Calculated properties

Compound, Symmetry, Case, Method, Remark, Result
wurtzite AlN, P63mc, "P on N's site, charge +3, spin 1/2, about C1 symmetry, nucleus: Al with 4 N at 1.87 to 2.01 Å, 3.06 Å from the atom with the most spin", DD-PBE0 on HSE06 geometries, "a lower, rearranged state exists", ²⁷Al quadrupolar coupling constant 10.8 MHz; spin density integrated over the atom's Voronoi cell 0.007 electrons
CH3C(CH)OH/Ir(211) adsorption system, -, -, rev-vdW-DF2, -, closest C(ads)–Ir(surf) contact 2.04 angstrom; longest C–H bond in the adsorbed species 1.10 angstrom; length of the longest C-C bond within the adsorbed species 1.50 angstrom; intra-adsorbate C–O bond length 1.34 angstrom; intra-adsorbate O–H bond length 0.99 angstrom
Sr-Ti co-doped wurtzite AlN with 4.17% Sr and 4.17% Ti on the cation sites, -, "stress-free, one quasi-random Al44Sr2Ti2N48 cell, single domain", DFT (PBEsol), not checked against measurements, "e33 1.70 C/m²; e31 -0.56 C/m²; e15 -0.36 C/m²; e31,f -1.18 C/m²"
the gas-phase reaction CoCp2 → CoCp + Cp, -, -, a collision-limit estimate on ωB97M(2)//PBE0-D3(BJ) with Lindemann falloff, not checked against measurements; far from the other functionals; a ground state's spin is unsure, upper-limit log10 k (k in s⁻¹) at 300 °C with 100 Pa of N2 as bath gas -21.5
gaseous Zr(NH2)2(NMe2), -, name: diamido(dimethylamido)zirconium, B2GP-PLYP-D3(BJ)//ωB97X-D3(BJ), not checked against measurements, vertical ionization energy 5.52 eV; adiabatic ionization energy (AIE) 5.48 eV; adiabatic electron affinity (EA_a) 0.20 eV; vertical detachment energy (VDE) of the anion 0.40 eV
gaseous IrCp(CO), -, name: carbonyl(cyclopentadienyl)iridium, binary-encounter-Bethe (BEB) theory on Hartree-Fock orbitals with an ωB97M-V threshold, not checked against measurements; Hartree-Fock's electronic state may differ from DFT's; a ground state's spin is unsure, "σ_ion (total, electron impact, 8 eV) 0.138 Å²; σ_ion (total, electron impact, 10 eV) 0.728 Å²; σ_ion (total, electron impact, 12 eV) 1.70 Å²; σ_ion (total, electron impact, 15 eV) 3.48 Å²; σ_ion (total, electron impact, 20 eV) 7.02 Å²; σ_ion (total, electron impact, 30 eV) 12.7 Å²"
"amorphous multicomponent oxide with In, Ga and Zn cations in a mole ratio of 1:3:2", -, "Ga atom (bonded to 4 O; 3.67 Å from the defect) at interstitial H (charge +1; as a hydroxyl; nearest metals Zn at 2.4 Å, Ga at 2.4 Å, In at 2.7 Å, Zn at 3.1 Å and In at 3.1 Å)", r2SCAN meta-GGA, "not checked against measurements; a learned potential made the glass; without the cell's charged background, about 0.2 eV higher per unit of positive charge; with the core hole its sign may differ", initial-state Ga 1s binding energy relative to the average for gallium in the defect-free film -0.33 eV; defect-induced initial-state shift in the Ga 1s binding energy of the same atom 0.06 eV
bare Cu(111), -, "Ge atom (in C3H9GeO3; bonded to 3 O, and to Cu of the surface) of reacted Ge(OMe)4 (split into C3H9GeO3 (on Cu) and CH3O (on Cu)), coverage 1.14 per nm²", r2SCAN ΔSCF on r2SCAN+rVV10 geometries, not checked against measurements; a 3p hole stands in for the 3d one; other products may be lower, "core-level Ge 3d5/2 binding-energy shift (relative to Ge bonded to 4 O in gaseous Ge(OMe)4, after adding the adsorbate-free surface's work function) -2.32 eV; initial-state part of the Ge 3d5/2 shift (relative to Ge bonded to 4 O in gaseous Ge(OMe)4, after adding the adsorbate-free surface's work function) 0.33 eV; final-state (screening) part of the Ge 3d5/2 shift (relative to Ge bonded to 4 O in gaseous Ge(OMe)4, after adding the adsorbate-free surface's work function) -2.65 eV"
"dried amorphous SiO2, with strained, exposed Si and 1.4 free OH per nm²", -, "N atom (bonded to 2 H and C, and to Si of the surface) of intact adsorbed BuNH2, coverage 0.69 per nm²", HSE06 ΔSCF on r2SCAN+rVV10 geometries, "not checked against measurements; one small patch, and a learned potential made the glass; the surface is metastable, as it has a lower form", core-level N 1s binding-energy shift (relative to N bonded to 2 H and C in gaseous BuNH2) 2.75 eV
wurtzite zinc monoxide, -, "substitutional Sb on the Zn site (SbZn), charge +3, no free-carrier scattering, 1e20 defects/cm³, averaged over directions", PBEsol (partly with r2SCAN force constants) + T-matrix and Boltzmann transport, the same calculation in r2SCAN missed its lab check on dopants that give free carriers; the defect's scattering is probably a little low; the change in the bonds probably reaches beyond the atoms calculated, lattice thermal conductivity at 300 K with a boundary scattering length of 20 nm 7.39 W m⁻¹ K⁻¹; lattice thermal conductivity at 300 K with a boundary scattering length of 100 nm 12.0 W m⁻¹ K⁻¹; lattice thermal conductivity at 300 K with a boundary scattering length of 1000 nm 17.2 W m⁻¹ K⁻¹
gas-phase reaction BH2(SiH3) → BH(SiH3) + H, -, -, r2SCAN-D4//PBE0-D3(BJ), not checked against measurements, ΔH_diss(298 K) of the bond 403.8 kJ/mol
clean (001)-oriented C54 TiSi2 surface, -, "Cl atom (bonded to 2 Ti of the surface) of reacted HCl (split into Cl (on Ti) and H (on Si and Ti)), coverage 0.64 per nm²", RPBE ΔSCF on r2SCAN+rVV10 geometries, "its lab check passed, but had no case like this; the thin slab distorts; the surface is metastable, as it has a lower form; includes a rearrangement of the slab; other products may be lower", Cl 2p3/2 core-level binding energy relative to EF (calibrated against one experimental peak) 198.76 eV
rutile TiO2 with 4 F for O and 1 Ti vacancy in 16 formula units, -, "lowest arrangement found, stress-free, space group P1, the ideal rutile cell's axes a ≤ b", DFT (PBEsol), "not checked against measurements; the cell is polar, so this may be a frozen ferroelectric's response; undoped rutile TiO2 comes out much too soft; includes local shifts around the defects", ionic polarization P_ion (nominal charges) 8.5 μC/cm²
bare Ru(0001), -, "ordered monolayer of the alkyne C8H6 (R-C≡CH → RCC* + ½ H2, R = phenyl), 3.17 molecules per nm², 1 per cell", rev-vdW-DF2, this kind of calculation missed its lab check; such tilts were far too large, tilt angle of the tails relative to the surface normal 38 degrees
gaseous CClI⁻, -, "doublet, anion of: chloroiodomethylene", ωB97X-D3(BJ), -, internuclear separation R(C–Cl) 1.823 angstrom; internuclear separation R(C–I) 2.267 angstrom; Cl–C–I angle 105 degrees
substitutional N at the O site in a-InGaZnO with In:Ga:Zn = 3:1:1, -, "at an O site originally bonded to Ga at 1.85 Å, Ga at 1.95 Å, In at 2.16 Å", HISS, "a learned potential made the glass; not checked against measurements, and a related check on crystals missed; a single hole may be bound too weakly; one site in one model", (1+/0) thermodynamic transition level below the conduction band edge 0.48 eV; (0/1-) thermodynamic transition level below the conduction band edge -0.01 eV; (1+/0) thermodynamic transition level above the valence band edge 2.42 eV; (0/1-) thermodynamic transition level above the valence band edge 2.90 eV
gas-phase reaction AlHMe2 + H2O → AlMe2(OH) + H2, -, -, ωB97M(2)//PBE0-D3(BJ), not checked against measurements, ΔH_rxn at 298 K -130.1 kJ/mol
gas-phase dissociative ionization e⁻ + Hf(NH2)(NMe2) → Hf(NMe2) + NH2⁺ + 2 e⁻, -, -, CCSD(T)//ωB97X-D3(BJ), not checked against measurements, reaction threshold energy from thermochemistry at 0 K 15.60 eV
"SiC (4H polytype, (0001) surface, one H bound to each top Si)", -, "reaction Si-H* + MoOCl4 → Si-(MoOCl4·H)*, 0.98 nm² cell", r2SCAN+rVV10, on the hexagonally stacked one of this polytype's two terraces, product-state length of the newly formed H–Mo bond 1.64 angstrom; product-state length of the newly formed O–Si bond 1.68 angstrom
free-standing (112) slab of tetragonal (P42/nmc) HfO2 with 8 cation layers, -, "indexed on a 3.6 × 3.6 × 5.2 Å cell, with 1 NH3 taken up on each face per 36 Å² cell", r2SCAN on r2SCAN+rVV10 geometries, not checked against measurements; it may have no barrier to the lower form; sensitive to the arrangement of H; only metastable, magnitude of the vacuum potential step across the slab 0.01 eV
rutile tin(IV) oxide, P42/mnm, "substitutional Y on the Sn site (YSn), in its lowest form at each charge", HSEsol, not checked against measurements, "lowest principal value of the defect elastic dipole, q = -1, Fermi energy at the valence-band maximum (expansion positive) 9.4 eV; elastic dipole P_mid (intermediate eigenvalue, positive for outward expansion of the crystal), charge -1, EF = VBM 16.3 eV; largest principal value of the elastic dipole tensor in charge state -1 with the Fermi level at the VBM (positive for lattice expansion) 16.6 eV"
InGaZnO4 in the amorphous state, -, "In atom (bonded to 5 O; to 6 O without the defect; 2.10 Å from the defect) at an O vacancy (charge +2; the missing O was bonded to 3 In and 1 Zn; nearest metals In at 2.1 Å, Zn at 2.2 Å, In at 2.4 Å, In at 2.9 Å and Ga at 3.0 Å)", r2SCAN meta-GGA, "such values missed their lab check, which had only other elements; a learned potential made the glass", quadrupole coupling constant C_Q of ¹¹⁵In 129 MHz; quadrupolar asymmetry parameter ηQ 0.22
CHOH adsorbed on Mo(110) with an F precoverage of 7.1 nm⁻², -, 1.12 nm² cell, RPBE//rev-vdW-DF2, "the same calculation in rev-vdW-DF2 missed its lab check on clean surfaces; the layer rearranges into a higher form than its reference, and a lower one may exist", "E_form (ref. CH4(g), H2O(g), H2(g)) 2.46 eV"
clean platinum (111) surface, -, "reaction Mo(NtBu)2(NMe2)2 → Mo(NtBu)2(NMe2)* + NMe2* (Mo(NtBu)2(NMe2)2 = bis(tert-butylimido)bis(dimethylamido)molybdenum), 1.07 nm² cell", RPBE//r2SCAN+rVV10, not checked against measurements; its electronic state is in doubt, "ΔEr for forming the adsorbed products from the non-interacting reactants, with the surface annealed 0.86 eV"